Simulation summary

According to Boltzmann equation in r2SCAN+U, Sc3MoO6 (R-3) has a relative contribution of phonon coherences to the lattice thermal conductivity at 300 K (BTE, r2SCAN+U) of 4.61 % and an average frequency-normalised phonon broadening at 300 K from r2SCAN+U Boltzmann transport calculations of 1.19 %. According to Boltzmann equation in r2SCAN+U, Na4NiO3 (C2/m) has a relative contribution of phonon coherences to the lattice thermal conductivity at 300 K (BTE, r2SCAN+U) of 35.00 %, a lattice thermal conductivity anisotropy κ_max/κ_min at 300 K (r2SCAN+U, BTE) of 1.59, a minimum over directions of the lattice thermal conductivity κ_l at 300 K from Boltzmann transport using r2SCAN with a Hubbard U correction of 1.40 W/mK, an average frequency-normalised phonon broadening at 300 K from r2SCAN+U Boltzmann transport calculations of 7.40 % and an average κ_lat (r2SCAN+U, 300 K) of 1.76 W/mK. At the Boltzmann equation in r2SCAN+U level, SrHfV2O8 (P21/c) shows a relative contribution of phonon coherences to the lattice thermal conductivity at 300 K (BTE, r2SCAN+U) of 34.66 %, a lattice thermal conductivity anisotropy κ_max/κ_min at 300 K (r2SCAN+U, BTE) of 1.60, a minimum over directions of the lattice thermal conductivity κ_l at 300 K from Boltzmann transport using r2SCAN with a Hubbard U correction of 1.50 W/mK, a mode-averaged phonon linewidth normalized by frequency at 300 K in r2SCAN with a Hubbard U correction of 2.7 % and an average κ_lat (r2SCAN+U, 300 K) of 1.94 W/mK. According to Boltzmann equation in r2SCAN+U, Sr(VO)2(PO4)2 (Fdd2) has a relative contribution of phonon coherences to the lattice thermal conductivity at 300 K (BTE, r2SCAN+U) of 10.98 % and an average frequency-normalised phonon broadening at 300 K from r2SCAN+U Boltzmann transport calculations of 1.54 %. At the Boltzmann equation in r2SCAN+U level, AlWO4 (C2/m) shows a relative contribution of phonon coherences to the lattice thermal conductivity at 300 K (BTE, r2SCAN+U) of 1.47 %, a ratio of the largest to the smallest principal lattice thermal conductivity at 300 K in r2SCAN with a Hubbard U correction of 2.4, a lattice thermal conductivity along the least conductive direction at 300 K (r2SCAN+U) of 18.73 W/mK, a mode-averaged phonon linewidth normalized by frequency at 300 K in r2SCAN with a Hubbard U correction of 0.9 % and a r2SCAN+U BTE lattice thermal conductivity κ_lat at 300 K, averaged over x, y and z of 32.29 W/mK. According to Boltzmann equation in r2SCAN+U, CaCo5O10 (P-1) has a relative contribution of phonon coherences to the lattice thermal conductivity at 300 K (BTE, r2SCAN+U) of 1.80 % and a mode-averaged phonon linewidth normalized by frequency at 300 K in r2SCAN with a Hubbard U correction of 0.6 %. At the Boltzmann equation in r2SCAN+U level, AlMoO3 (P21/m) shows a relative contribution of phonon coherences to the lattice thermal conductivity at 300 K (BTE, r2SCAN+U) of 0.71 % and an average frequency-normalised phonon broadening at 300 K from r2SCAN+U Boltzmann transport calculations of 0.86 %. According to Boltzmann equation in r2SCAN+U+rVV10, beta-TiCl3 (P63/mcm) has a relative contribution of phonon coherences to the lattice thermal conductivity at 300 K (BTE, r2SCAN+U) of 2.28 % and an average frequency-normalised phonon broadening at 300 K from r2SCAN+U Boltzmann transport calculations of 3.34 %. At the Boltzmann equation in r2SCAN+U level, Mg4VO5 (C2/m) shows a relative contribution of phonon coherences to the lattice thermal conductivity at 300 K (BTE, r2SCAN+U) of 1.82 % and an average frequency-normalised phonon broadening at 300 K from r2SCAN+U Boltzmann transport calculations of 0.68 %. At the Boltzmann equation in r2SCAN+U level, MoBO3 (Cmcm) shows a relative contribution of phonon coherences to the lattice thermal conductivity at 300 K (BTE, r2SCAN+U) of 0.48 % and an average frequency-normalised phonon broadening at 300 K from r2SCAN+U Boltzmann transport calculations of 0.65 %. According to Boltzmann equation in r2SCAN+U, WMo2O6 (P42/mnm) has a relative contribution of phonon coherences to the lattice thermal conductivity at 300 K (BTE, r2SCAN+U) of 1.00 % and an average frequency-normalised phonon broadening at 300 K from r2SCAN+U Boltzmann transport calculations of 0.80 %. At the Boltzmann equation in r2SCAN+U level, MgVSiO4 (Pnma) shows a relative contribution of phonon coherences to the lattice thermal conductivity at 300 K (BTE, r2SCAN+U) of 4.00 % and an average frequency-normalised phonon broadening at 300 K from r2SCAN+U Boltzmann transport calculations of 1.00 %. At the Boltzmann equation in r2SCAN+U level, AlTi(BO3)2 (P2/c) shows a relative contribution of phonon coherences to the lattice thermal conductivity at 300 K (BTE, r2SCAN+U) of 3.75 % and an average frequency-normalised phonon broadening at 300 K from r2SCAN+U Boltzmann transport calculations of 0.92 %. According to Boltzmann equation in r2SCAN+U, Ni5O8 (C2/m) has a relative contribution of phonon coherences to the lattice thermal conductivity at 300 K (BTE, r2SCAN+U) of 0.65 % and a mode-averaged phonon linewidth normalized by frequency at 300 K in r2SCAN with a Hubbard U correction of 0.6 %. At the Boltzmann equation in r2SCAN+U level, Lu3CuO6 (P-1) shows a relative contribution of phonon coherences to the lattice thermal conductivity at 300 K (BTE, r2SCAN+U) of 4.21 %, a mode-averaged phonon linewidth normalized by frequency at 300 K in r2SCAN with a Hubbard U correction of 2.7 % and an average κ_lat (r2SCAN+U, 300 K) of 7.66 W/mK. At the Boltzmann equation in r2SCAN+U level, FeAl(BO3)2 (R32) shows a relative contribution of phonon coherences to the lattice thermal conductivity at 300 K (BTE, r2SCAN+U) of 3.00 % and an average frequency-normalised phonon broadening at 300 K from r2SCAN+U Boltzmann transport calculations of 0.80 %. At the Boltzmann equation in r2SCAN+U level, CaNi2(VO)2(PO4)4 (Pmc21) shows a relative contribution of phonon coherences to the lattice thermal conductivity at 300 K (BTE, r2SCAN+U) of 31.18 % and an average frequency-normalised phonon broadening at 300 K from r2SCAN+U Boltzmann transport calculations of 2.96 %. At the Boltzmann equation in r2SCAN+U level, V3O7 (C2/c) shows a relative contribution of phonon coherences to the lattice thermal conductivity at 300 K (BTE, r2SCAN+U) of 22.17 % and an average frequency-normalised phonon broadening at 300 K from r2SCAN+U Boltzmann transport calculations of 2.67 %. At the Boltzmann equation in r2SCAN+U level, perovskite GdTiO3 shows a relative contribution of phonon coherences to the lattice thermal conductivity at 300 K (BTE, r2SCAN+U) of 7.09 % and a mode-averaged phonon linewidth normalized by frequency at 300 K in r2SCAN with a Hubbard U correction of 1.9 %. At the Boltzmann equation in r2SCAN+U level, NiB4O7 (Ama2) shows a relative contribution of phonon coherences to the lattice thermal conductivity at 300 K (BTE, r2SCAN+U) of 2.53 % and an average frequency-normalised phonon broadening at 300 K from r2SCAN+U Boltzmann transport calculations of 0.72 %. According to Boltzmann equation in r2SCAN+U, Cu2Ge3O8 (C2/m) has a relative contribution of phonon coherences to the lattice thermal conductivity at 300 K (BTE, r2SCAN+U) of 3.72 % and an average frequency-normalised phonon broadening at 300 K from r2SCAN+U Boltzmann transport calculations of 1.82 %. At the Boltzmann equation in r2SCAN+U level, Ca2CuO3 (Immm) shows a relative contribution of phonon coherences to the lattice thermal conductivity at 300 K (BTE, r2SCAN+U) of 3.74 % and a mode-averaged phonon linewidth normalized by frequency at 300 K in r2SCAN with a Hubbard U correction of 2.1 %. According to Boltzmann equation in r2SCAN+U, WMoO4 (Cmmm) has a relative contribution of phonon coherences to the lattice thermal conductivity at 300 K (BTE, r2SCAN+U) of 0.56 % and an average frequency-normalised phonon broadening at 300 K from r2SCAN+U Boltzmann transport calculations of 0.85 %. At the Boltzmann equation in r2SCAN+U level, SrCu2O3 (Cmmm) shows a relative contribution of phonon coherences to the lattice thermal conductivity at 300 K (BTE, r2SCAN+U) of 4.00 % and an average frequency-normalised phonon broadening at 300 K from r2SCAN+U Boltzmann transport calculations of 2.30 %.